Relaxed structures from a DFT study of interstitial Si at the Si core of the basal 90° Shockley partial in SiC (P63mc)

They can include metastable forms and reference structures, such as a clean host or a free molecule. Learned potentials proposed many of the starting structures, and made any amorphous part.

The defect in the dipole's cell (C448Si449, charge +1, net moment 1 μB), relaxed in r2SCAN:
897
Lattice="19.5304 -20.1947 -1.4829 17.7455 20.1947 1.5496 0 0 12.3107" pbc="T T T"
C 7.017 -2.983 -0.084
Si 5.343 -2.254 -0.102
C 19.125 -17.966 -0.022
Si 20.92 -17.341 -0.027
C 15.704 -15.421 0
C 20.994 -15.446 -0.005
Si 17.477 -14.797 0.001
Si 22.785 -14.821 -0.001
C 17.503 -12.906 0.018
C 22.819 -12.914 0.023
Si 15.738 -12.279 0.02
Si 21.044 -12.283 0.022
Si 26.391 -12.305 0.044
C 10.426 -10.428 0.026
C 15.733 -10.401 0.035
C 21.05 -10.388 0.039
C 26.401 -10.382 0.048
Si 13.959 -9.786 0.035
Si 19.268 -9.761 0.041
Si 24.622 -9.736 0.046
C 8.646 -7.962 0.005
C 29.983 -7.815 0.048
Si 10.417 -7.364 0.038
C 31.841 -5.316 0.028
Si 6.939 -4.857 -0.032
Si 28.238 -4.558 0.029
C 33.799 -2.814 0.003
C 28.598 -2.628 -0.012
Si 32.055 -2.147 -0.003
C 13.934 -7.908 0.051
C 19.24 -7.865 0.057
C 24.619 -7.81 0.058
Si 15.687 -7.263 0.059
Si 21.009 -7.233 0.061
Si 26.407 -7.151 0.058
C 10.409 -5.515 0.061
C 15.631 -5.38 0.081
C 20.945 -5.339 0.078
C 26.394 -5.19 0.068
Si 12.132 -4.824 0.082
Si 17.374 -4.73 0.084
Si 22.708 -4.697 0.082
C 12.077 -2.938 0.129
C 17.254 -2.836 0.105
C 22.561 -2.796 0.107
Si 15.46 -2.219 0.118
Si 20.732 -2.18 0.104
Si 25.6 -2.008 0.13
C 15.232 -0.334 0.145
C 20.518 -0.297 0.12
Si 18.721 0.327 0.116
Si 23.867 0.44 0.147
Si 10.316 -2.41 0.154
C 25.612 -0.111 0.229
Si 13.409 0.279 0.193
C 9.892 -0.575 0.45
C 8.309 -0.559 1.101
C 4.451 -2.878 1.45
Si 7.892 -2.394 1.442
C 2.947 -0.317 1.418
Si 4.771 0.295 1.368
C 4.947 2.188 1.433
Si 6.783 2.772 1.439
Si 18.272 -17.328 1.522
C 23.664 -15.465 1.533
C 18.341 -15.438 1.537
Si 14.843 -14.777 1.541
Si 20.122 -14.808 1.538
Si 7.767 -7.357 1.538
C 7.781 -5.501 1.521
Si 2.732 -2.213 1.455
Si 34.72 -2.185 1.543
C 34.924 -0.29 1.516
C 29.828 -0.187 1.495
Si 36.72 0.336 1.515
Si 31.557 0.397 1.524
C 31.629 2.283 1.535
Si 33.398 2.892 1.536
C 6.823 4.683 1.494
C 12.209 9.784 1.548
Si 10.434 10.445 1.541
Si 15.779 10.408 1.549
C 15.808 12.31 1.53
C 21.104 12.279 1.534
Si 17.594 12.93 1.528
Si 22.875 12.882 1.535
Si 12.257 12.974 1.527
C 17.661 14.823 1.508
C 22.915 14.759 1.512
Si 14.134 15.483 1.507
Si 19.451 15.45 1.503
C 19.578 17.348 1.473
Si 17.841 17.996 1.477
C 14.859 -12.897 1.557
C 20.155 -12.91 1.558
C 25.491 -12.935 1.575
Si 13.092 -12.278 1.558
Si 18.386 -12.282 1.56
Si 23.716 -12.287 1.566
C 13.085 -10.414 1.571
C 18.386 -10.395 1.576
C 23.726 -10.378 1.58
Si 11.31 -9.816 1.568
Si 16.609 -9.768 1.578
Si 21.939 -9.753 1.581
Si 27.294 -9.734 1.589
C 11.297 -7.955 1.577
C 16.579 -7.879 1.595
C 21.92 -7.849 1.596
C 27.302 -7.795 1.593
Si 13.047 -7.305 1.592
Si 18.34 -7.246 1.6
Si 23.696 -7.208 1.6
Si 29.094 -7.162 1.586
C 13.011 -5.431 1.617
C 18.277 -5.358 1.619
C 23.644 -5.309 1.615
C 29.122 -5.221 1.575
Si 9.541 -4.922 1.601
Si 14.74 -4.756 1.625
Si 20.03 -4.715 1.623
Si 30.974 -4.666 1.574
Si 25.417 -4.646 1.623
C 19.898 -2.821 1.645
C 31.139 -2.774 1.574
Si 18.09 -2.201 1.646
Si 29.413 -2.053 1.588
C 10.503 2.087 1.646
C 15.918 2.204 1.643
C 21.217 2.236 1.632
C 26.443 2.359 1.615
Si 12.293 2.772 1.643
Si 17.677 2.842 1.631
Si 22.952 2.895 1.635
Si 28.171 3.012 1.562
C 12.231 4.677 1.6
C 17.602 4.729 1.604
C 22.906 4.767 1.604
C 28.181 4.854 1.555
Si 8.627 5.294 1.559
Si 14.013 5.335 1.598
Si 19.366 5.369 1.6
Si 24.658 5.415 1.588
Si 29.951 5.443 1.556
C 8.637 7.229 1.553
C 13.989 7.243 1.575
C 19.334 7.259 1.578
C 24.641 7.285 1.574
C 29.953 7.309 1.567
Si 12.203 7.869 1.566
Si 17.554 7.881 1.574
Si 22.866 7.888 1.575
Si 28.178 7.909 1.568
C 17.552 9.771 1.555
C 22.857 9.759 1.561
Si 21.09 10.393 1.554
Si 26.396 10.37 1.566
C 9.557 -3.091 1.664
C 14.636 -2.863 1.655
C 25.205 -2.754 1.719
Si 12.855 -2.262 1.677
Si 23.35 -2.147 1.688
C 17.884 -0.315 1.659
C 23.134 -0.27 1.694
Si 16.076 0.31 1.675
Si 21.346 0.348 1.669
C 12.562 -0.378 1.759
Si 26.647 0.509 1.812
Si 10.695 0.186 1.889
Si 7.496 0.208 2.748
C 5.628 -0.359 2.878
Si 28.895 0.545 2.905
Si 6.939 -4.857 3.045
C 7.018 -2.983 2.994
Si 5.343 -2.254 2.976
C 0.288 -0.302 2.988
Si 2.095 0.324 2.968
C 7.687 2.108 2.968
C 2.256 2.217 2.99
Si 4.068 2.831 2.98
Si 5.935 5.34 3.034
C 20.3 14.804 3.046
Si 22.08 15.419 3.042
Si 16.803 15.464 3.045
C 16.934 17.361 3.024
C 19.125 -17.967 3.058
Si 20.92 -17.341 3.052
C 15.698 -15.426 3.076
C 20.994 -15.447 3.073
Si 17.473 -14.8 3.078
Si 22.785 -14.821 3.076
C 17.502 -12.908 3.096
C 22.819 -12.914 3.1
Si 15.738 -12.279 3.099
Si 21.045 -12.283 3.1
Si 26.392 -12.305 3.121
C 10.426 -10.427 3.104
C 15.733 -10.401 3.114
C 21.051 -10.388 3.117
C 26.401 -10.383 3.125
Si 13.959 -9.786 3.114
Si 19.268 -9.761 3.119
Si 24.62 -9.739 3.123
C 8.646 -7.961 3.083
C 13.934 -7.908 3.13
C 19.241 -7.865 3.135
C 24.615 -7.818 3.134
C 29.982 -7.816 3.127
Si 10.416 -7.364 3.116
Si 15.686 -7.264 3.137
Si 21.011 -7.233 3.138
Si 26.4 -7.165 3.135
C 10.408 -5.515 3.138
C 31.84 -5.321 3.115
C 26.383 -5.233 3.142
Si 28.195 -4.565 3.106
C 33.804 -2.82 3.096
C 28.205 -2.59 3.062
Si 32.06 -2.152 3.1
C 32.34 -0.267 3.059
Si 34.108 0.351 3.067
C 34.237 2.242 3.073
C 29.027 2.397 3.076
Si 9.541 2.697 3.137
Si 30.789 2.945 3.076
C 9.526 4.633 3.116
C 14.925 4.713 3.143
C 20.263 4.74 3.143
C 25.545 4.812 3.126
C 30.821 4.814 3.089
Si 11.316 5.302 3.129
Si 16.698 5.357 3.138
Si 22.018 5.385 3.14
Si 27.298 5.456 3.1
C 11.309 7.227 3.107
C 16.667 7.254 3.116
C 21.991 7.267 3.118
C 27.293 7.314 3.105
Si 9.531 7.874 3.092
Si 14.882 7.875 3.111
Si 20.215 7.884 3.114
Si 25.518 7.902 3.111
C 9.538 9.801 3.08
C 14.884 9.774 3.091
C 20.208 9.766 3.096
C 25.51 9.761 3.105
Si 13.109 10.418 3.085
Si 18.44 10.403 3.09
Si 23.738 10.379 3.097
C 13.137 12.331 3.07
C 18.464 12.298 3.07
C 23.741 12.252 3.079
Si 14.933 12.943 3.067
Si 20.241 12.916 3.068
C 14.998 14.839 3.05
C 15.631 -5.38 3.159
C 20.948 -5.341 3.156
Si 12.132 -4.824 3.16
Si 17.374 -4.731 3.162
Si 22.711 -4.696 3.165
C 12.076 -2.938 3.206
C 17.252 -2.838 3.183
C 22.55 -2.803 3.213
Si 10.316 -2.41 3.231
Si 15.458 -2.22 3.196
Si 20.733 -2.186 3.195
Si 26.211 -2.061 3.185
C 15.229 -0.334 3.222
C 20.526 -0.303 3.204
Si 18.726 0.326 3.198
Si 24.016 0.373 3.225
C 13.231 2.172 3.194
C 18.581 2.218 3.173
C 23.854 2.26 3.163
Si 15.001 2.821 3.177
Si 20.33 2.857 3.169
Si 25.567 2.949 3.157
C 25.824 -0.221 3.303
Si 13.407 0.279 3.271
C 9.891 -0.575 3.527
C 8.309 -0.559 4.179
Si 4.772 0.295 4.446
C 4.452 -2.878 4.527
Si 7.892 -2.394 4.52
Si 2.734 -2.214 4.533
C 2.949 -0.317 4.497
C 29.678 -0.198 4.46
C 4.947 2.188 4.511
Si 6.783 2.772 4.517
Si 18.263 -17.331 4.598
C 23.664 -15.465 4.611
C 18.337 -15.44 4.614
Si 14.838 -14.781 4.618
Si 20.119 -14.809 4.615
C 14.857 -12.9 4.634
C 20.154 -12.91 4.635
Si 13.091 -12.279 4.636
Si 18.385 -12.283 4.638
Si 23.716 -12.288 4.644
C 13.085 -10.415 4.65
Si 11.309 -9.816 4.647
Si 7.767 -7.357 4.616
C 7.781 -5.501 4.599
Si 30.945 -4.66 4.645
C 31.032 -2.758 4.619
Si 34.718 -2.186 4.625
Si 29.235 -2.049 4.597
C 34.929 -0.292 4.607
Si 36.721 0.335 4.601
Si 31.463 0.384 4.554
C 31.607 2.273 4.604
Si 33.382 2.883 4.61
Si 28.17 3.018 4.622
C 6.823 4.683 4.572
C 28.179 4.862 4.631
Si 8.628 5.294 4.637
Si 29.951 5.446 4.63
C 8.637 7.229 4.63
C 29.954 7.312 4.645
Si 12.203 7.869 4.644
Si 28.178 7.912 4.646
C 12.208 9.784 4.626
C 17.552 9.771 4.632
C 22.857 9.76 4.638
Si 10.433 10.445 4.619
Si 15.78 10.407 4.627
Si 21.091 10.394 4.632
Si 26.395 10.37 4.643
C 15.809 12.309 4.609
C 21.104 12.279 4.611
Si 17.594 12.93 4.606
Si 22.875 12.882 4.612
Si 12.257 12.973 4.609
C 17.661 14.822 4.587
C 22.915 14.759 4.589
Si 14.133 15.48 4.591
Si 19.452 15.45 4.581
C 19.579 17.347 4.552
Si 17.842 17.996 4.558
C 25.492 -12.936 4.653
C 18.386 -10.395 4.654
C 23.726 -10.381 4.658
Si 16.609 -9.769 4.656
Si 21.941 -9.752 4.659
Si 27.293 -9.737 4.667
C 11.297 -7.955 4.655
C 16.579 -7.88 4.673
C 21.923 -7.846 4.674
C 27.298 -7.804 4.671
Si 13.046 -7.305 4.67
Si 18.34 -7.246 4.677
Si 23.702 -7.205 4.677
Si 29.087 -7.163 4.663
C 13.01 -5.431 4.695
C 18.277 -5.359 4.696
C 23.657 -5.303 4.691
C 29.103 -5.226 4.65
Si 9.541 -4.922 4.678
Si 14.739 -4.757 4.703
Si 20.03 -4.717 4.7
Si 25.439 -4.639 4.695
C 9.557 -3.091 4.742
C 14.634 -2.863 4.732
C 19.892 -2.825 4.724
C 25.342 -2.74 4.721
Si 18.088 -2.203 4.725
Si 23.459 -2.153 4.727
C 17.88 -0.317 4.733
Si 21.384 0.341 4.734
C 10.502 2.087 4.723
C 15.918 2.204 4.72
C 21.232 2.23 4.706
C 26.432 2.377 4.699
Si 12.292 2.772 4.72
Si 17.678 2.841 4.708
Si 22.972 2.875 4.703
C 12.23 4.677 4.678
C 17.602 4.729 4.681
C 22.913 4.756 4.677
Si 14.012 5.335 4.676
Si 19.366 5.368 4.676
Si 24.659 5.418 4.667
C 13.989 7.243 4.652
C 19.334 7.259 4.656
C 24.641 7.288 4.653
Si 17.554 7.881 4.652
Si 22.867 7.89 4.653
Si 12.854 -2.262 4.754
C 12.561 -0.378 4.837
C 23.195 -0.277 4.756
Si 16.074 0.31 4.751
Si 26.631 0.533 4.905
Si 10.695 0.186 4.967
Si 7.496 0.208 5.826
Si 28.843 0.541 5.929
C 5.629 -0.359 5.956
Si 2.098 0.323 6.046
C 7.687 2.108 6.046
C 19.121 -17.968 6.133
Si 20.917 -17.342 6.128
C 20.993 -15.447 6.15
Si 6.939 -4.857 6.123
C 7.018 -2.984 6.072
Si 5.344 -2.254 6.054
C 0.293 -0.303 6.067
C 32.264 -0.264 6.108
Si 34.066 0.349 6.131
C 2.257 2.216 6.067
C 34.222 2.239 6.147
C 29.011 2.386 6.141
Si 4.068 2.831 6.058
Si 30.776 2.938 6.144
Si 5.936 5.34 6.112
C 13.136 12.329 6.149
C 18.465 12.297 6.148
Si 14.933 12.942 6.146
Si 20.242 12.915 6.146
C 14.998 14.837 6.131
C 20.302 14.804 6.124
Si 22.081 15.419 6.12
Si 16.802 15.463 6.125
C 16.934 17.36 6.106
C 15.694 -15.428 6.154
Si 17.47 -14.802 6.156
Si 22.784 -14.822 6.154
C 17.501 -12.91 6.173
C 22.818 -12.915 6.178
Si 15.736 -12.281 6.176
Si 21.044 -12.284 6.177
Si 26.391 -12.306 6.199
C 10.426 -10.43 6.183
C 15.733 -10.402 6.191
C 21.051 -10.388 6.194
C 26.401 -10.385 6.204
Si 13.958 -9.787 6.192
Si 19.269 -9.761 6.196
Si 24.619 -9.741 6.201
C 8.646 -7.962 6.161
C 13.933 -7.909 6.207
C 19.243 -7.864 6.213
C 24.614 -7.821 6.213
C 29.978 -7.816 6.204
Si 10.416 -7.365 6.194
Si 15.686 -7.264 6.215
Si 21.013 -7.231 6.216
Si 26.399 -7.17 6.214
C 10.408 -5.515 6.216
C 15.63 -5.381 6.237
C 20.953 -5.338 6.232
C 31.828 -5.315 6.186
C 26.382 -5.248 6.224
Si 12.132 -4.824 6.238
Si 17.372 -4.731 6.239
Si 22.721 -4.693 6.234
Si 28.185 -4.572 6.189
C 33.765 -2.811 6.159
C 28.175 -2.597 6.16
Si 31.997 -2.15 6.15
C 18.583 2.217 6.247
C 23.854 2.258 6.248
Si 9.541 2.696 6.215
Si 20.333 2.855 6.239
Si 25.564 2.957 6.235
C 9.526 4.632 6.194
C 14.925 4.713 6.22
C 20.264 4.739 6.217
C 25.543 4.816 6.209
C 30.815 4.808 6.164
Si 11.316 5.302 6.207
Si 16.698 5.357 6.215
Si 22.02 5.381 6.211
Si 27.298 5.455 6.179
C 11.309 7.226 6.185
C 16.667 7.254 6.193
C 21.992 7.264 6.194
C 27.293 7.314 6.185
Si 9.531 7.873 6.17
Si 14.882 7.875 6.188
Si 20.216 7.883 6.191
Si 25.518 7.901 6.19
C 9.538 9.799 6.158
C 14.884 9.774 6.169
C 20.209 9.765 6.173
C 25.51 9.761 6.183
Si 13.109 10.418 6.164
Si 18.441 10.402 6.168
Si 23.738 10.38 6.175
C 23.741 12.252 6.156
C 12.076 -2.938 6.284
C 17.246 -2.839 6.259
C 22.592 -2.8 6.253
Si 10.316 -2.41 6.309
Si 15.456 -2.22 6.272
Si 20.756 -2.187 6.253
Si 26.212 -2.076 6.267
C 15.228 -0.335 6.299
C 20.528 -0.305 6.258
Si 13.407 0.279 6.348
Si 18.728 0.324 6.263
Si 24.013 0.369 6.309
C 13.23 2.172 6.271
Si 15.001 2.821 6.254
C 25.82 -0.224 6.399
C 9.891 -0.575 6.605
C 8.309 -0.559 7.256
C 29.606 -0.188 7.534
Si 4.773 0.295 7.524
C 4.453 -2.878 7.605
Si 7.892 -2.394 7.598
Si 2.735 -2.214 7.61
C 2.951 -0.317 7.574
Si 31.419 0.388 7.623
C 4.948 2.188 7.588
Si 6.783 2.772 7.595
C 6.823 4.683 7.649
C 19.582 17.347 7.629
Si 17.846 17.995 7.634
Si 18.263 -17.33 7.673
C 23.664 -15.465 7.689
C 18.337 -15.44 7.691
Si 14.837 -14.782 7.696
Si 20.119 -14.809 7.692
C 14.856 -12.902 7.712
C 20.154 -12.911 7.712
C 25.491 -12.936 7.731
Si 13.089 -12.283 7.714
Si 18.385 -12.283 7.715
Si 23.715 -12.289 7.722
C 13.084 -10.417 7.728
C 18.386 -10.395 7.731
C 23.726 -10.381 7.736
Si 11.31 -9.817 7.724
Si 16.609 -9.769 7.733
Si 21.94 -9.752 7.736
Si 27.293 -9.737 7.746
C 11.297 -7.956 7.733
Si 7.767 -7.358 7.694
Si 13.047 -7.305 7.748
Si 29.086 -7.164 7.741
C 7.781 -5.502 7.677
C 29.1 -5.227 7.731
Si 30.941 -4.658 7.72
C 31.021 -2.754 7.698
Si 34.713 -2.186 7.685
Si 29.219 -2.049 7.665
C 34.911 -0.291 7.667
Si 36.713 0.335 7.67
C 31.595 2.271 7.679
Si 33.373 2.881 7.685
Si 28.169 3.004 7.698
C 28.177 4.85 7.709
Si 8.628 5.294 7.715
Si 24.657 5.418 7.746
Si 29.949 5.44 7.708
C 8.637 7.228 7.708
C 13.989 7.243 7.73
C 19.334 7.258 7.732
C 24.641 7.287 7.733
C 29.952 7.307 7.722
Si 12.202 7.868 7.722
Si 17.555 7.881 7.729
Si 22.866 7.889 7.73
Si 28.178 7.908 7.726
C 12.208 9.782 7.704
C 17.552 9.77 7.71
C 22.858 9.759 7.716
Si 10.432 10.445 7.696
Si 15.78 10.406 7.705
Si 21.091 10.393 7.709
Si 26.396 10.37 7.722
C 15.81 12.307 7.686
C 21.105 12.279 7.689
Si 17.595 12.929 7.684
Si 22.876 12.882 7.69
Si 12.252 12.976 7.684
C 17.663 14.821 7.664
C 22.915 14.758 7.667
Si 19.453 15.45 7.659
Si 14.121 15.484 7.663
C 16.579 -7.88 7.75
C 21.922 -7.847 7.752
C 27.297 -7.804 7.752
Si 18.341 -7.246 7.754
Si 23.7 -7.207 7.754
C 13.01 -5.431 7.773
C 18.277 -5.359 7.773
C 23.652 -5.306 7.77
Si 9.541 -4.922 7.756
Si 14.739 -4.756 7.78
Si 20.031 -4.716 7.773
Si 25.434 -4.644 7.768
C 9.557 -3.091 7.82
C 14.635 -2.863 7.81
C 19.893 -2.823 7.783
C 25.327 -2.751 7.798
Si 12.854 -2.262 7.833
Si 18.089 -2.202 7.793
Si 23.443 -2.154 7.79
C 17.882 -0.316 7.805
C 23.132 -0.282 7.807
Si 16.075 0.31 7.825
Si 21.352 0.34 7.794
C 10.502 2.087 7.801
C 15.918 2.204 7.796
C 21.222 2.232 7.781
C 26.428 2.367 7.778
Si 12.292 2.772 7.798
Si 17.677 2.841 7.782
Si 22.961 2.881 7.776
C 12.231 4.676 7.755
C 17.602 4.729 7.757
C 22.909 4.759 7.754
Si 14.012 5.335 7.753
Si 19.366 5.368 7.751
C 12.562 -0.378 7.915
Si 10.695 0.186 8.045
Si 26.569 0.522 7.997
Si 7.496 0.208 8.904
C 5.629 -0.359 9.034
C 7.018 -2.984 9.15
Si 5.344 -2.254 9.132
Si 2.095 0.323 9.121
Si 28.805 0.532 9.061
C 7.687 2.108 9.124
C 2.256 2.216 9.143
Si 4.067 2.831 9.135
C 19.122 -17.967 9.209
Si 20.918 -17.342 9.204
C 15.698 -15.425 9.232
C 20.993 -15.447 9.227
Si 17.473 -14.8 9.233
Si 22.784 -14.821 9.231
C 8.646 -7.962 9.238
Si 6.939 -4.857 9.201
C 33.793 -2.814 9.222
Si 32.045 -2.151 9.199
C 32.267 -0.262 9.166
Si 34.069 0.352 9.197
C 34.222 2.241 9.221
C 29.013 2.375 9.221
Si 30.775 2.934 9.222
C 30.813 4.804 9.244
Si 5.935 5.339 9.19
Si 9.531 7.873 9.247
C 9.538 9.798 9.235
C 14.884 9.773 9.246
Si 13.109 10.417 9.239
Si 18.44 10.402 9.246
C 13.137 12.329 9.222
C 18.465 12.297 9.226
C 23.741 12.251 9.234
Si 14.932 12.942 9.22
Si 20.242 12.915 9.224
C 14.997 14.838 9.201
C 20.302 14.804 9.202
Si 22.081 15.419 9.198
Si 16.801 15.464 9.197
C 16.93 17.361 9.173
C 17.502 -12.908 9.251
C 22.819 -12.914 9.256
Si 15.737 -12.281 9.253
Si 21.044 -12.284 9.255
Si 26.391 -12.305 9.277
C 10.426 -10.431 9.26
C 15.733 -10.402 9.269
C 21.051 -10.388 9.271
C 26.401 -10.383 9.283
Si 13.959 -9.787 9.269
Si 19.268 -9.761 9.273
Si 24.619 -9.74 9.279
C 13.934 -7.908 9.285
C 19.241 -7.865 9.29
C 24.613 -7.819 9.292
C 29.982 -7.818 9.279
Si 10.417 -7.364 9.271
Si 15.687 -7.264 9.292
Si 21.01 -7.233 9.293
Si 26.398 -7.166 9.293
C 10.409 -5.515 9.294
C 15.631 -5.38 9.314
C 20.946 -5.341 9.309
C 31.837 -5.32 9.254
C 26.377 -5.234 9.307
Si 12.132 -4.824 9.316
Si 17.374 -4.73 9.316
Si 22.709 -4.696 9.308
Si 28.188 -4.569 9.27
C 17.254 -2.837 9.335
C 22.546 -2.801 9.306
C 28.196 -2.592 9.258
Si 15.459 -2.22 9.349
Si 20.729 -2.184 9.319
Si 26.17 -2.07 9.345
C 20.514 -0.301 9.335
Si 18.72 0.326 9.34
C 13.231 2.172 9.349
C 18.577 2.218 9.323
C 23.835 2.264 9.325
Si 9.541 2.696 9.293
Si 15.002 2.821 9.331
Si 20.325 2.858 9.314
Si 25.556 2.948 9.308
C 9.526 4.632 9.271
C 14.926 4.713 9.298
C 20.26 4.741 9.294
C 25.541 4.806 9.291
Si 11.317 5.302 9.285
Si 16.699 5.356 9.292
Si 22.015 5.386 9.287
Si 27.3 5.442 9.26
C 11.309 7.226 9.263
C 16.667 7.254 9.271
C 21.99 7.267 9.271
C 27.294 7.303 9.264
Si 14.882 7.874 9.266
Si 20.214 7.884 9.268
Si 25.518 7.899 9.269
C 20.208 9.765 9.251
C 25.511 9.759 9.261
Si 23.739 10.378 9.253
C 12.077 -2.938 9.362
Si 10.316 -2.41 9.387
C 15.231 -0.334 9.376
C 25.641 -0.252 9.386
Si 13.408 0.279 9.426
Si 23.906 0.373 9.351
C 9.892 -0.575 9.683
C 8.309 -0.559 10.334
C 29.673 -0.171 10.639
Si 4.772 0.295 10.601
C 4.451 -2.878 10.682
C 31.135 -2.768 10.743
Si 7.892 -2.394 10.675
Si 2.732 -2.214 10.687
Si 29.406 -2.071 10.671
C 2.948 -0.317 10.65
C 34.914 -0.29 10.738
Si 36.715 0.336 10.744
Si 31.477 0.396 10.704
C 4.947 2.187 10.665
Si 6.783 2.772 10.672
C 6.823 4.683 10.727
C 17.661 14.823 10.74
C 22.915 14.758 10.745
Si 14.129 15.483 10.735
Si 19.452 15.45 10.735
C 19.578 17.348 10.705
Si 17.84 17.996 10.708
C 18.033 19.892 10.688
Si 18.27 -17.329 10.752
C 23.664 -15.465 10.766
C 18.34 -15.438 10.769
Si 14.842 -14.781 10.775
Si 20.121 -14.808 10.77
C 14.856 -12.901 10.79
C 20.155 -12.91 10.79
C 25.491 -12.936 10.809
Si 13.09 -12.282 10.791
Si 18.386 -12.282 10.792
Si 23.716 -12.287 10.8
C 13.085 -10.416 10.803
C 18.386 -10.395 10.809
C 23.726 -10.378 10.815
Si 11.31 -9.817 10.801
Si 16.609 -9.769 10.811
Si 21.939 -9.753 10.814
Si 27.294 -9.734 10.824
C 11.297 -7.955 10.81
C 16.579 -7.879 10.828
C 21.919 -7.85 10.83
C 27.301 -7.797 10.829
Si 7.767 -7.357 10.771
Si 13.047 -7.305 10.825
Si 18.34 -7.246 10.832
Si 23.695 -7.209 10.832
Si 29.093 -7.165 10.816
C 7.781 -5.502 10.754
C 23.64 -5.312 10.848
C 29.119 -5.227 10.8
Si 9.541 -4.922 10.834
Si 30.97 -4.667 10.791
Si 25.41 -4.647 10.846
C 25.188 -2.755 10.827
Si 34.716 -2.185 10.764
Si 23.342 -2.147 10.84
C 26.44 2.316 10.849
C 31.608 2.278 10.759
Si 22.943 2.897 10.85
Si 33.385 2.885 10.764
Si 28.173 2.971 10.775
C 12.231 4.676 10.833
C 17.602 4.729 10.836
C 22.903 4.769 10.829
C 28.176 4.824 10.794
Si 8.628 5.294 10.792
Si 14.013 5.335 10.831
Si 19.365 5.368 10.83
Si 24.654 5.417 10.825
Si 29.946 5.432 10.786
C 8.637 7.228 10.786
C 13.989 7.243 10.808
C 19.334 7.259 10.81
C 24.64 7.285 10.81
C 29.95 7.301 10.801
Si 12.203 7.868 10.799
Si 17.554 7.881 10.807
Si 22.865 7.888 10.808
Si 28.177 7.907 10.803
C 12.209 9.783 10.781
C 17.552 9.771 10.788
C 22.857 9.759 10.794
Si 10.433 10.444 10.773
Si 15.78 10.407 10.782
Si 21.09 10.393 10.787
Si 26.396 10.369 10.799
C 15.809 12.309 10.763
C 21.105 12.279 10.767
Si 17.594 12.93 10.76
Si 22.876 12.882 10.768
Si 12.256 12.973 10.757
C 13.011 -5.431 10.85
C 18.277 -5.357 10.851
Si 14.74 -4.756 10.858
Si 20.03 -4.715 10.852
C 9.557 -3.091 10.897
C 14.637 -2.862 10.888
C 19.898 -2.819 10.868
Si 12.856 -2.262 10.91
Si 18.09 -2.2 10.875
C 17.884 -0.314 10.887
C 23.106 -0.268 10.902
Si 16.076 0.311 10.905
Si 21.328 0.348 10.88
Si 26.388 0.457 10.889
C 10.503 2.087 10.879
C 15.917 2.204 10.875
C 21.21 2.237 10.859
Si 12.293 2.772 10.876
Si 17.676 2.841 10.861
C 12.563 -0.378 10.992
Si 10.696 0.186 11.122
Si 7.496 0.208 11.981
C 5.628 -0.359 12.111
Si 27.552 -1.051 12.159
Si 2.094 0.324 12.198
C 7.687 2.108 12.201
C 2.256 2.216 12.221
Si 4.067 2.831 12.213
C 32.301 -0.257 12.258
Si 34.091 0.352 12.28
Si 29.1 0.542 12.285
C 34.232 2.242 12.301
C 29.016 2.366 12.321
Si 30.799 2.94 12.311
C 9.526 4.633 12.349
C 30.815 4.804 12.324
Si 5.935 5.34 12.267
Si 27.297 5.444 12.334
C 11.309 7.227 12.34
C 16.667 7.254 12.349
C 27.292 7.305 12.338
Si 9.531 7.874 12.325
Si 14.882 7.875 12.344
Si 20.214 7.884 12.347
Si 25.518 7.9 12.345
C 9.538 9.8 12.313
C 14.884 9.774 12.324
C 20.208 9.766 12.329
C 25.51 9.76 12.338
Si 13.109 10.418 12.317
Si 18.44 10.403 12.323
Si 23.738 10.378 12.33
C 13.137 12.331 12.3
C 18.464 12.298 12.303
C 23.741 12.251 12.312
Si 14.932 12.943 12.298
Si 20.241 12.915 12.301
C 14.997 14.84 12.279
C 20.3 14.804 12.279
Si 22.08 15.419 12.275
Si 16.802 15.464 12.276
C 16.931 17.362 12.252
C 13.231 2.172 12.427
C 18.577 2.219 12.405
C 23.812 2.3 12.398
Si 9.541 2.696 12.37
Si 15.002 2.821 12.41
Si 20.325 2.859 12.399
Si 25.559 2.93 12.393
C 14.926 4.713 12.376
C 20.26 4.741 12.375
C 25.542 4.796 12.358
Si 11.317 5.302 12.362
Si 16.699 5.356 12.371
Si 22.015 5.386 12.37
C 21.99 7.266 12.35
C 18.032 19.893 13.765
